α-Al2O3, C dopant on an Al site paired with a Mg dopant on an Al site, charge -1, C1 symmetry, local vibrational mode: the 2nd highest of 2 by HSE06 at r2SCAN's lattice (remark: its lab check passed, but had no case like this) => harmonic vibrational frequency 1093 cm⁻¹
CH3CH(CH2)CH3 dissociation step Al(CH3CH(CH2)CH3)3* → Al(CH3CH(CH2)CH3)2* + CH3CH(CH2)CH3* on Al/Sc-terminated Al3Sc(111), Cl precoverage 6.9 nm⁻², 2.03 nm² of surface per periodic cell by harmonic transition-state theory on RPBE//rev-vdW-DF2 (remark: the layer rearranges into a higher form than its reference, and a lower one may exist; may be too fast, as any rise to the separated fragments isn't counted; the reactant is unbound in this method, so this means little) => log10 of the rate constant of the forward reaction in s⁻¹ at 200 °C 2.9, log10 of the rate constant of the forward reaction in s⁻¹ at 300 °C 4.6, log10 of the rate constant of the forward reaction in s⁻¹ at 400 °C 5.8
S/NiSi(010) (coverage 10.6 atoms nm⁻², clean starting surface, Pnma cell with b shortest), removal of one surface atom as Ni(g), simulation cell with a 1.13 nm² cross-section parallel to the surface by RPBE//r2SCAN+rVV10 (remark: not checked against measurements; a rebuilt layer, which a real surface needn't reach; an upper bound; the starting surface has a lower form) => minimum removal energy over the sites sampled, any ligands coming from the surface 4.90 eV
SnS2/In2Te3 heterobilayer with polar α-In2Se3-type In2Te3, cells: 2×2 on √3×√3, twist: 30°, polar layer: strained to match, dipole away from SnS2, sixfold side at the interface by optB86b-vdW (remark: not checked against measurements; rough, as the gap is nearly or fully closed) => calculated band gap 0.08 eV
amorphous Ga-Zn-O with Ga:Zn = 1:1, undefected by HSE06 ΔSCF on r2SCAN geometries (remark: such values missed their lab check; a learned potential made the glass) => sample-averaged shift in mean BE(O 1s) − BE(Ga 2p) from crystalline β-Ga2O3, 8 quenched samples -0.13 eV, change in mean BE(O 1s) − BE(Ga 2p), quenched minus crystalline β-Ga2O3, lowest of 8 quenched samples -0.24 eV, shift of the mean BE(O 1s) − BE(Ga 2p) versus crystalline β-Ga2O3, maximum over 8 quenched samples -0.01 eV, sample-to-sample variation (1σ) of the shift in the average O 1s minus Ga 2p binding-energy separation for 8 quenched samples 0.07 eV, change in the mean O 1s − Zn 2p binding-energy difference relative to crystalline ZnO, mean over 8 quenched samples -0.15 eV, minimum over 8 quenched samples of the change in the average O 1s minus Zn 2p binding-energy separation relative to crystalline ZnO -0.27 eV
gas-phase ligand-exchange reaction SnH2Cl2 + SiH4 → SnH3Cl + SiH3Cl by ωB97X-D3(BJ) => length of the reacting Sn–Cl bond in the first reactant 2.31 Å, BO_Mayer(Sn–Cl) of the reacting bond in reactant 1 0.98, first reactant's Hirshfeld charge on tin 0.52 e, second reactant's reacting Si–H bond length 1.48 Å, MBO(Si–H) for the reacting bond in the second reactant 0.96, Hirshfeld charge of the silicon atom in the second reactant 0.29 e
Ga interstitial in a-Ru50Zr50, seeded in the largest open-volume sites and relaxed, site-averaged by r2SCAN (remark: a learned potential made the glass) => Bader charge of Ga at its equilibrium site -0.58 e, atoms-in-molecules (AIM) volume of Ga at its stable site 17.8 Å^3, magnetic moment on Ga at its relaxed site 0 Bohr magnetons, shortest interatomic distance from Ga after relaxation 2.54 Å
amorphous In-Zn-O with In:Zn = 2:1, O atom (bonded to 4 In; 2.96 Å from the defect) at interstitial H (charge +1; as a hydroxyl; nearest metals In at 2.6 Å, In at 2.7 Å, In at 2.7 Å, Zn at 2.8 Å and In at 2.9 Å) by r2SCAN (remark: such values missed their lab check; a learned potential made the glass; includes a lasting rearrangement of the glass) => NQCC C_Q for ¹⁷O 2.71 MHz, asymmetry η_Q of the quadrupole coupling tensor 0.82
MgO, C dopant on an O site, spin state with total moment 1 μB for defect charge +3 and 2 μB for defect charge +2, metastable form of the defect at charge +3 by HSE06 (remark: it has rearranged away from the named sites; one charge is never the lowest (negative U)) => total mass-weighted distortion ΔQ (+3/+2) 5.60 amu^½ Å, ΔR_max between charge states +3 and +2 1.05 Å
protonolysis reaction Rh(CH2CHCH2)(CO)2(g) + CH3SH(g) → Rh(CH3S)(CO)2(g) + CH3CHCH2(g) by transition-state theory with Eckart tunneling on ωB97M-V//ωB97X-D3(BJ) (remark: this method missed its lab check on rates) => log10 of the reaction efficiency k/k_coll at 100 °C in the high-pressure limit -11.9, log10 of the reaction efficiency k/k_coll at 200 °C in the high-pressure limit -10.6, log10 of the reaction efficiency k/k_coll at 300 °C in the high-pressure limit -9.7, log10 of the reaction efficiency k/k_coll at 400 °C in the high-pressure limit -9.0
Co(CO)4 on Al/Co-terminated CoAl(110) in the presence of preadsorbed C2H5 (3.3 × 10¹⁴ cm⁻²), 0.91 nm² of surface per periodic cell by rev-vdW-DF2 (remark: this method missed its lab check on clean surfaces; it may split as it lands) => adsorption energy E_ads (negative = bound) -4.13 eV
[Au(H2O)2]⁺ + Br⁻ ⇌ [AuBr(H2O)] + H2O in water by r2SCAN-D4/SMD//B3LYP-D4 with no outer waters (remark: the same calculation in ωB97M-V/SMD missed its lab check; the method's mean absolute error on like measurements is 10.1 log units) => log₁₀ K_bind (25 °C) 19.6
monoclinic HfO2(-111), hydroxylated with 2.3 nm⁻² terminal OH, 2.3 nm⁻² bridging OH and 2.3 nm⁻² H2O, reaction O-H* + InMe3 → O-InMe2* + CH4 (first ligand exchange), cell cross-section 1.31 nm² parallel to the surface by transition-state theory on rev-vdW-DF2//r2SCAN+rVV10 (remark: r2SCAN+rVV10 missed its lab check on barriers; other bonds change too) => common logarithm of the rate constant in s⁻¹ for the adsorbed reactant to cross the barrier at 100 °C 7.3, common logarithm of the rate constant in s⁻¹ for the adsorbed reactant to cross the barrier at 200 °C 8.6, common logarithm of the rate constant in s⁻¹ for the adsorbed reactant to cross the barrier at 300 °C 9.5, common logarithm of the rate constant in s⁻¹ for the adsorbed reactant to cross the barrier at 400 °C 10.1
the gas-phase oxygen transfer Ir(Me-amd)(CO)2 + N2O → IrO(Me-amd)(CO)2 + N2, Me-amd: N,N'-dimethylacetamidinate by transition-state theory with Eckart tunneling on ωB97M-V//ωB97X-D3(BJ) (remark: this method missed its lab check on rates; spin-contaminated; a far lower saddle may exist) => log10 k at 100 °C (high-pressure limit, k in cm³ molecule⁻¹ s⁻¹) -36.2, log10 k at 200 °C (high-pressure limit, k in cm³ molecule⁻¹ s⁻¹) -31.5, log10 k at 300 °C (high-pressure limit, k in cm³ molecule⁻¹ s⁻¹) -28.3, log10 k at 400 °C (high-pressure limit, k in cm³ molecule⁻¹ s⁻¹) -26.0
the intermediate in the aqueous cleavage of the Si-O bond of Si(CH3)(OH)2-OSiH3 (a cluster model of a low-k organosilicate) by water (helped by acetic acid), 3 further explicit waters, etchant at 1 mol/L, associative path; at this point: adduct by B3LYP-D4/C-PCM => Si–O distance to the leaving group 1.774 Å
α-cristobalite SiO2(101) with 4.9 single silanols per nm², Sb atom (in C8H24GeO2SbSi2; bonded to Ge and 2 Si) of the adsorbed product of the step O-Ge(OMe)3* + Sb(SiMe3)3 → O-Ge(OMe)2(Sb(SiMe3)2)* + SiMe3(OMe) (earlier: Ge(OMe)4 binds at O-H and loses OMe as MeOH), coverage 0.61 per nm² by PBEsol ΔSCF on r2SCAN+rVV10 geometries (remark: its lab check passed, but had no case like this; its calibration, in a metal, may not carry over; the product may have lower forms; less sure, as electrons probably drifted into a level that the hole pulls down) => Sb 3d5/2 binding energy (referenced to the vacuum level of the adsorbate-free surface, calibrated to one measured line) 534.07 eV
Si (Fd-3m) with Zn on 3.12% of the Si sites (1.5×10²¹ cm⁻³), periodic array of neutral dopants, at the undoped r2SCAN lattice, no spin-orbit coupling by HSE06 on r2SCAN geometries (remark: not checked against measurements) => valence band maximum relative to the Fermi level in the undoped crystal with the same hole density and a uniform neutralising background 0.614 eV
single gas-phase pair of neutral Ti and Re atoms, lowest state found, impact parameter b = 0, vs. E_cm by scalar-relativistic CCSD(T) (remark: not checked against measurements) => distance of closest approach r_0 at E = 300 eV 0.839 Å, distance of closest approach r_0 at E = 1000 eV 0.625 Å, distance of closest approach r_0 at E = 3000 eV 0.4474 Å
monoclinic InGaZnO4 in P2/m, no. 10, Re dopant on a Ga site, Ga and Zn ordered in rows, charge +1, spin 3/2, about C1 symmetry, nucleus: Zn with 4 O at 1.95 to 1.98 Å, 3.52 Å from the atom with the most spin by PBEsol on HSE06 geometries => eQV_zz/h (⁶⁷Zn) -8.97 MHz, integrated spin magnetization in the atom's Voronoi volume 0.019 electrons
c-In2O3, Mo dopant on an In site paired with an In-site vacancy, charge +1, spin 1/2, on the In site with 6 O at a mean 2.18 Å and the In site with 6 O at a mean 2.19 Å, about C1 symmetry, nucleus: In with 6 O at 2.13 to 2.22 Å, 4.16 Å from the atom with the most spin by DD-PBE0 on HSE06 geometries (remark: this charge is never the stable one) => quadrupolar coupling constant C_Q of ¹¹⁵In 166 MHz, integrated spin magnetization in the atom's Voronoi volume 0.000 electrons
hexagonal La2O3 in P-3m1, Hf on La's site next to Hf on La's site, charge 0, on the O site with 4 La at 2.37 to 2.45 Å by r2SCAN (remark: such values missed their lab check, which had only other elements) => La 3d ΔBE (initial state, defective minus perfect crystal, 2-atom average at 2.8 Å from the defect center) 0.18 eV, initial-state La 3d core-level shift ΔE_B with respect to the perfect crystal for the atom at 4.0 Å from the defect centre 0.03 eV, initial-state La 3d core-level shift ΔE_B with respect to the perfect crystal for the atom at 5.7 Å from the defect centre -0.38 eV, initial-state La 3d core-level shift ΔE_B with respect to the perfect crystal for the atom at 5.8 Å from the defect centre -0.38 eV
zincblende Si0.5Ge0.5, B dopant on a Ge site paired with a Ge-site vacancy, ordered compound, not a random alloy, M_tot(q = 0) = 1 μB, M_tot(q = -1) = 0 μB by HISS (remark: the same atoms are lower as another defect; the spin is unsure) => total mass-weighted distortion ΔQ (0/-1) 3.39 amu^½ Å, ΔR_max between charge states 0 and -1 0.35 Å
dissociation of adsorbed CH3CH(CH3)OH into adsorbed CH3CH(CH2)OH and H on the Ru(0001) surface precovered with 1.9 MeCp ligands per nm², 1.59 nm² of surface per periodic cell by r2SCAN+rVV10//rev-vdW-DF2 (remark: the same calculation in rev-vdW-DF2 missed its lab check on clean surfaces' barriers; the clean surface's cell may differ in width) => E_TS(covered) − E_TS(clean), both relative to the gas phase 0.32 eV
the reaction cyclo[CH2CHCHCHCHCH]* → C6H6* + H* on Si/Ti-terminated Ti5Si3(0001) by rev-vdW-DF2 (remark: the program warned about an electronic state) => length of the breaking C-H bond in the transition state 1.75 Å, TS imaginary mode frequency with a frozen slab (absolute value) 702 cm⁻¹, ZPE(TS) − ZPE(reactant state) -0.17 eV
Ge(111), with one Cl on each top Ge atom, after adsorbing 3.2 Cl per nm², removal of one surface atom as GeCl3(g), 1.25 nm² cell by r2SCAN+rVV10 (remark: not checked against measurements; a rebuilt layer, which a real surface needn't reach; an upper bound) => minimum removal energy over the sites sampled, any ligands coming from the surface 2.42 eV
GaAs, Hf dopant on a Ga site, electrically neutral, paramagnetic with 1 unpaired e⁻ by r2SCAN + T-matrix (remark: not checked against measurements; leaves out scattering by the defect's spin or reorientation; the force constants are rough; sensitive to a small gap between the defect's levels) => ν_res, lowest resonant scattering frequency of phonons, sharp or broad, from phase shifts 1.5 THz
the reaction Ti(CH3)Cl3* → Ti(CH2)Cl3* + H* on Al-terminated γ-TiAl(110) precovered with 8.8 H per nm², 1.37 nm² cell by harmonic transition-state theory on RPBE//rev-vdW-DF2 (remark: may be too fast, as any rise to the separated fragments isn't counted) => log10 of the rate constant of the forward reaction in s⁻¹ at 200 °C 0.6, log10 of the rate constant of the forward reaction in s⁻¹ at 300 °C 2.8, log10 of the rate constant of the forward reaction in s⁻¹ at 400 °C 4.3, base-10 logarithm of the reaction probability per incident gas molecule at 300 °C, if not blocked by the layer -4.7
Ga-site vacancy close to the interface of SiO2 on the polar GaN faces, 5.9 Å into GaN from interface 1, Ga-face GaN (0001) / SiO2, 4-fold N coordination by HSE06 (remark: one site in one model; shallow levels aren't counted; the defect moves or rebonds away from this site) => stable charge state at the VBM of GaN 4 e, stable charge q at the GaN conduction-band edge Fermi level position -3 e
monoclinic ZrO2, N interstitial, spin state with total moment 1 μB for defect charge 0 and 0 μB for defect charge -1, metastable form of the defect at charge 0 by DD-r2SCAN (remark: one charge is never the lowest (negative U); such barriers missed their lab check, and real ones can be far lower) => classical thermal barrier for electron capture from the 1D configuration-coordinate model, starting charge state 0 0.54 eV, Marcus electron-capture barrier, q = 0 0.38 eV
BAs (F-43m) at 3.12% Zn occupancy of the B site (1.1×10²¹ Zn atoms per cm³), neutral dopants in a periodic supercell, undoped r2SCAN lattice parameters, without SOC by TASK on r2SCAN geometries (remark: not checked against measurements) => Fermi level penetration into the valence band (rigid bands of the pure host, same hole density) 0.440 eV, density of states at E_F with the host bands unperturbed and E_F shifted to give the same hole concentration 4.2e+21 per eV per cm³
NH3 adsorbed on the Rh(211) surface with 1.7 preadsorbed EtCp ligands per nm², 1.78 nm² of surface per periodic cell by rev-vdW-DF2 (remark: this method missed its lab check on clean surfaces; the clean surface's cell may differ in width) => shift in adsorption energy vs. the clean surface (positive if weaker) 0.22 eV
NiF2(110) surface, ligand transfer F* + AlCl(CH3)2 → Cl* + AlF(CH3)2, which hands Cl to a top Ni atom (originally bonded to 5 F), simulation cell with a 1.20 nm² cross-section parallel to the surface by r2SCAN+rVV10 (remark: the ligand ends on another atom) => ΔZPE of reaction (separated reactants → separated products) 0.00 eV